Computed values

DFT (r2SCAN) predicts that Sc2YNa3Se6 (C2/m) has a mean atoms-in-molecules (AIM) basin volume for Na of 9.5 Å3, a mean atoms-in-molecules (AIM) basin volume for Y of 14.9 Å3, a mean atoms-in-molecules (AIM) basin volume for Sc of 10.9 Å3 and a mean atoms-in-molecules (AIM) basin volume for Se of 36.9 Å3.

r2SCAN+rVV10 gives BaSnAs2 (I-42d) a mean atoms-in-molecules (AIM) basin volume for Ba of 29.5 Å3, a mean atoms-in-molecules (AIM) basin volume for Sn of 24.2 Å3 and a mean atoms-in-molecules (AIM) basin volume for As of 35.4 Å3.

r2SCAN+U predicts that Cu2Ba2F7 (P-1) has a mean atoms-in-molecules (AIM) basin volume for Ba of 24.6 Å3, a mean atoms-in-molecules (AIM) basin volume for Cu of 12.2 Å3 and a mean atoms-in-molecules (AIM) basin volume for F of 15.6 Å3.

DFT (r2SCAN) gives Ni2MgLa2 (Immm) a mean atoms-in-molecules (AIM) basin volume for La of 25.1 Å3, a mean atoms-in-molecules (AIM) basin volume for Mg of 11.0 Å3 and a mean atoms-in-molecules (AIM) basin volume for Ni of 25.3 Å3.

DFT (r2SCAN) gives Fe4YbSb12 skutterudite a mean atoms-in-molecules (AIM) basin volume for Yb of 18.0 Å3, a mean atoms-in-molecules (AIM) basin volume for Fe of 13.4 Å3 and a mean atoms-in-molecules (AIM) basin volume for Sb of 26.3 Å3.

DFT (r2SCAN) gives Ag3Mg8Ba3 (Immm) a mean atoms-in-molecules (AIM) basin volume for Ba of 32.1 Å3, a mean atoms-in-molecules (AIM) basin volume for Mg of 21.6 Å3 and a mean atoms-in-molecules (AIM) basin volume for Ag of 47.0 Å3.

DFT (r2SCAN) predicts that monoclinic CoSb2 (P21/c) has a mean atoms-in-molecules (AIM) basin volume for Co of 13.3 Å3 and a mean atoms-in-molecules (AIM) basin volume for Sb of 23.5 Å3.

r2SCAN+rVV10 gives SnAuTe (Pca21) a mean atoms-in-molecules (AIM) basin volume for Au of 24.3 Å3, a mean atoms-in-molecules (AIM) basin volume for Sn of 23.0 Å3 and a mean atoms-in-molecules (AIM) basin volume for Te of 30.1 Å3.

r2SCAN+rVV10 predicts that Ca3TlI8 (R-3m) has a mean atoms-in-molecules (AIM) basin volume for Tl of 26.5 Å3, a mean atoms-in-molecules (AIM) basin volume for Ca of 14.5 Å3 and a mean atoms-in-molecules (AIM) basin volume for I of 51.2 Å3.

DFT (r2SCAN) gives ZrSc2N (Immm) a mean atoms-in-molecules (AIM) basin volume for Sc of 14.3 Å3, a mean atoms-in-molecules (AIM) basin volume for Zr of 30.4 Å3 and a mean atoms-in-molecules (AIM) basin volume for N of 14.4 Å3.

DFT (r2SCAN) predicts that Na3Cu4S4 (Pbam) has a mean atoms-in-molecules (AIM) basin volume for Na of 9.3 Å3, a mean atoms-in-molecules (AIM) basin volume for Cu of 12.8 Å3 and a mean atoms-in-molecules (AIM) basin volume for S of 28.5 Å3.

r2SCAN+rVV10 gives HgCd5Br12 (C2/m) a mean atoms-in-molecules (AIM) basin volume for Hg of 20.7 Å3, a mean atoms-in-molecules (AIM) basin volume for Cd of 16.9 Å3 and a mean atoms-in-molecules (AIM) basin volume for Br of 34.4 Å3.